DFT results

formula; symmetry; theory; shear modulus G [GPa]; E-modulus [GPa]
SnAl4InRh6; Amm2; DFT (r2SCAN); 83; 217
sulvanite Cu3NbS4; P-43m; r2SCAN+rVV10; 29; 71
ordered Na0.5Li0.5Cu2Sn; P-3m1; r2SCAN+rVV10; 9; 25
FeAs3; Im-3; DFT (r2SCAN); 78; 188
In2Si2O7; P21/c; DFT (r2SCAN); 70; 182
Zn3Tc11W9Si37; P4mm; DFT (r2SCAN); 171; 409
ZnAg2O4; Fddd; DFT (r2SCAN); 24; 67
Mn2CaAsN; Cmcm; DFT (r2SCAN); 53; 128
HgRb2Se2; C2/m; r2SCAN+rVV10; 5; 12
Sm2YAu3Sb4; I-42d; DFT (r2SCAN); 43; 110
Sr2BiScO6; P21/c; DFT (r2SCAN); 78; 197
InMg2SbO6; R3; r2SCAN+rVV10; 84; 214
Hf6Zr7AsN12; P-6m2; DFT (PBEsol); 159; 395
Mn15Co21Zn2; P-1; DFT (r2SCAN); 99; 245
Bi3Lu5S12; C2; r2SCAN+rVV10; 31; 78
PtNi2Co2; I4/mmm; DFT (r2SCAN); 103; 269